Relaxed structures from a DFT study of these cases:
- solid Hf(C6H6NO)2(OiPr)2 (C6H6NO has SMILES Cc1cccc([O-])n1); molecular crystal, hypothetical packing copied from the Ti analogue
- gaseous Hf(C6H6NO)2(OiPr)2 (C6H6NO has SMILES Cc1cccc([O-])n1); hypothetical packing copied from the Ti analogue

They can include metastable forms, forms that only their symmetry keeps from distorting, and reference structures, such as a clean host or a free molecule. Many lattices were held, and may come from another functional.

The crystal (HfC18H26N2O4), relaxed in rev-vdW-DF2 with the lattice free:
{"group": "P2_1/c", "cell": {"a": 11.691, "b": 13.371, "c": 26.593, "beta": 102.88}, "sites": [["C", "4e", 0.0266, 0.1789, 0.8206], ["C", "4e", 0.0451, 0.1676, 0.5001], ["C", "4e", 0.0479, 0.5478, 0.0712], ["C", "4e", 0.0576, 0.6108, 0.0305], ["C", "4e", 0.0722, 0.6147, 0.8351], ["C", "4e", 0.0784, 0.1961, 0.878], ["C", "4e", 0.0834, 0.7416, 0.6987], ["C", "4e", 0.0908, 0.5206, 0.8164], ["C", "4e", 0.1433, 0.6428, 0.8828], ["C", "4e", 0.1477, 0.0019, 0.5988], ["C", "4e", 0.1525, 0.0644, 0.1909], ["C", "4e", 0.1613, 0.5074, 0.4796], ["C", "4e", 0.1628, 0.1959, 0.124], ["C", "4e", 0.166, 0.6021, 0.512], ["C", "4e", 0.1791, 0.0423, 0.344], ["C", "4e", 0.19, 0.5799, 0.5697], ["C", "4e", 0.2248, 0.1489, 0.1751], ["C", "4e", 0.2471, 0.0103, 0.3913], ["C", "4e", 0.2544, 0.5849, 0.3432], ["C", "4e", 0.2559, 0.5117, 0.0863], ["C", "4e", 0.2608, 0.5778, 0.0459], ["C", "4e", 0.3089, 0.0107, 0.7253], ["C", "4e", 0.3345, 0.5024, 0.3678], ["C", "4e", 0.3348, 0.5823, 0.2062], ["C", "4e", 0.3423, 0.0728, 0.4234], ["C", "4e", 0.3696, 0.2289, 0.0356], ["C", "4e", 0.3995, 0.1627, 0.8601], ["C", "4e", 0.4059, 0.6435, 0.7406], ["C", "4e", 0.4139, 0.5124, 0.4153], ["C", "4e", 0.4496, 0.5991, 0.2023], ["C", "4e", 0.4638, 0.0262, 0.2813], ["C", "4e", 0.4689, 0.205, 0.5647], ["C", "4e", 0.4817, 0.1576, 0.9073], ["C", "4e", 0.4856, 0.2128, 0.6232], ["C", "4e", 0.4874, 0.0682, 0.9346], ["C", "4e", 0.4937, 0.5632, 0.7607], ["H", "4e", 0.0037, 0.0987, 0.8145], ["H", "4e", 0.0052, 0.6656, 0.8143], ["H", "4e", 0.0143, 0.1748, 0.9009], ["H", "4e", 0.0328, 0.1841, 0.5391], ["H", "4e", 0.035, 0.0049, 0.2801], ["H", "4e", 0.0371, 0.0375, 0.419], ["H", "4e", 0.0554, 0.2394, 0.4811], ["H", "4e", 0.0629, 0.6782, 0.1924], ["H", "4e", 0.0661, 0.0935, 0.1943], ["H", "4e", 0.0724, 0.2177, 0.1252], ["H", "4e", 0.08, 0.6406, 0.5006], ["H", "4e", 0.0937, 0.0443, 0.9872], ["H", "4e", 0.1003, 0.2242, 0.3852], ["H", "4e", 0.118, 0.5351, 0.5787], ["H", "4e", 0.1187, 0.7294, 0.7403], ["H", "4e", 0.127, 0.1252, 0.503], ["H", "4e", 0.1385, 0.0042, 0.1619], ["H", "4e", 0.1401, 0.0507, 0.631], ["H", "4e", 0.1402, 0.5262, 0.4382], ["H", "4e", 0.1517, 0.7214, 0.6778], ["H", "4e", 0.1582, 0.1427, 0.0919], ["H", "4e", 0.1584, 0.1513, 0.8912], ["H", "4e", 0.1684, 0.5545, 0.3236], ["H", "4e", 0.1938, 0.1163, 0.3293], ["H", "4e", 0.1968, 0.0325, 0.2283], ["H", "4e", 0.1974, 0.6502, 0.5919], ["H", "4e", 0.2106, 0.2373, 0.6159], ["H", "4e", 0.2418, 0.6414, 0.3714], ["H", "4e", 0.2466, 0.0315, 0.9886], ["H", "4e", 0.2649, 0.6367, 0.1935], ["H", "4e", 0.2728, 0.538, 0.5822], ["H", "4e", 0.2845, 0.2453, 0.542], ["H", "4e", 0.2909, 0.6226, 0.3132], ["H", "4e", 0.3114, 0.1192, 0.1716], ["H", "4e", 0.321, 0.6275, 0.7501], ["H", "4e", 0.3273, 0.0825, 0.4626], ["H", "4e", 0.336, 0.0241, 0.6075], ["H", "4e", 0.3473, 0.1464, 0.4057], ["H", "4e", 0.3663, 0.2307, 0.9939], ["H", "4e", 0.3738, 0.0395, 0.2848], ["H", "4e", 0.3828, 0.1508, 0.049], ["H", "4e", 0.3921, 0.6493, 0.6982], ["H", "4e", 0.4063, 0.1889, 0.6359], ["H", "4e", 0.4176, 0.5827, 0.4364], ["H", "4e", 0.4288, 0.0364, 0.4281], ["H", "4e", 0.4377, 0.7168, 0.7567], ["H", "4e", 0.4406, 0.6654, 0.8575], ["H", "4e", 0.4489, 0.5618, 0.5286], ["H", "4e", 0.4494, 0.126, 0.5529], ["H", "4e", 0.4621, 0.7215, 0.5788], ["H", "4e", 0.4746, 0.6686, 0.1861], ["H", "4e", 0.4953, 0.7091, 0.3643], ["Hf", "4e", 0.2531, 0.1789, 0.7676], ["Hf", "4e", 0.2813, 0.7058, 0.9711], ["N", "4e", 0.1627, 0.624, 0.0184], ["N", "4e", 0.227, 0.5806, 0.9099], ["N", "4e", 0.3289, 0.0844, 0.8416], ["N", "4e", 0.3938, 0.0803, 0.7418], ["O", "4e", 0.1112, 0.202, 0.7915], ["O", "4e", 0.1388, 0.7294, 0.9067], ["O", "4e", 0.2032, 0.0412, 0.7295], ["O", "4e", 0.2453, 0.2231, 0.2141], ["O", "4e", 0.2541, 0.6674, 0.5019], ["O", "4e", 0.3571, 0.6039, 0.0304], ["O", "4e", 0.3813, 0.2412, 0.8284], ["O", "4e", 0.4244, 0.7321, 0.949]]}

A free molecule (18 C, 26 H, 1 Hf, 2 N and 4 O atoms), relaxed in rev-vdW-DF2:
51
pbc="F F F"
H -1.278 3.943 3.164
H 1.538 3.683 -3.357
H 1.056 3.672 4.021
H -0.811 3.527 -4.203
H 2.496 1.798 3.15
H -2.373 1.802 -3.241
H -2.454 2.61 0.187
H -3.112 3.098 1.776
H -3.018 1.368 1.308
H 2.625 2.424 -0.314
H 3.312 2.786 -1.924
H 3.102 1.092 -1.37
H 1.077 -4.484 -1.077
H 1.645 -4.669 -2.762
H 0.036 -3.961 -2.43
H 0.646 -1.826 -3.736
H 2.258 -2.504 -4.113
H 2.119 -0.922 -3.292
H -1.377 -4.34 1.3
H -1.954 -4.402 2.991
H -0.301 -3.822 2.627
H -0.762 -1.587 3.822
H -2.416 -2.134 4.23
H -2.171 -0.609 3.331
H 2.735 -2.706 -1.657
H -2.91 -2.427 1.787
O 0.976 -1.841 -1.08
O -1.097 -1.714 1.17
O 1.539 0.058 1.281
O -1.534 0.098 -1.285
C -0.643 3.137 2.796
C 0.85 2.941 -2.949
C 0.667 2.979 3.271
C -0.469 2.848 -3.418
C -1.131 2.248 1.84
C 1.278 2.07 -1.949
C 1.475 1.953 2.801
C -1.344 1.904 -2.899
N -0.348 1.249 1.39
N 0.429 1.151 -1.45
C -2.509 2.343 1.256
C 2.66 2.101 -1.368
C 1.078 -4.022 -2.076
C 1.681 -1.928 -3.372
C -1.344 -3.83 2.274
C -1.802 -1.637 3.462
C 1.688 -2.625 -2.014
C -1.859 -2.4 2.141
C 0.923 1.084 1.841
C -0.851 1.05 -1.895
Hf -0.021 -0.627 0.016

A free molecule (18 C, 26 H, 1 Hf, 2 N and 4 O atoms), relaxed in rev-vdW-DF2:
51
pbc="F F F"
H -3.863 0.566 -3.256
H -3.272 -2.236 3.198
H -2.971 -1.6 -4.134
H -3.725 0.055 4.095
H -0.843 -2.552 -3.182
H -2.373 2.01 3.262
H -3.052 1.933 -0.197
H -3.564 2.52 -1.805
H -1.904 2.828 -1.196
H -1.639 -2.898 0.217
H -1.908 -3.702 1.791
H -0.286 -3.085 1.336
H 1.862 -0.149 3.887
H 2.766 -1.647 4.252
H 1.217 -1.729 3.362
H 2.342 -2.961 1.404
H 3.914 -2.922 2.257
H 3.765 -2.232 0.614
H 4.108 2.38 -1.296
H 3.953 3.039 -2.951
H 3.631 1.307 -2.641
H 1.266 1.516 -3.643
H 1.561 3.246 -3.99
H 0.154 2.757 -3.003
H 3.81 -0.425 2.34
H 1.974 3.656 -1.548
O 2.084 -0.29 1.255
O 1.56 1.735 -0.989
O 0.505 -1.247 -1.203
O -0.42 1.662 1.395
C -2.943 0.141 -2.854
C -2.694 -1.38 2.849
C -2.436 -1.073 -3.341
C -2.942 -0.092 3.346
C -2.253 0.808 -1.842
C -1.693 -1.559 1.895
C -1.266 -1.613 -2.826
C -2.208 0.996 2.899
N -1.113 0.287 -1.351
N -0.974 -0.502 1.469
C -2.725 2.096 -1.238
C -1.369 -2.89 1.286
C 2.139 -1.141 3.501
C 3.252 -2.363 1.578
C 3.528 2.324 -2.229
C 1.208 2.535 -3.227
C 2.881 -1.008 2.173
C 2.058 2.63 -1.961
C -0.612 -0.891 -1.81
C -1.208 0.751 1.939
Hf 0.714 0.411 0.11
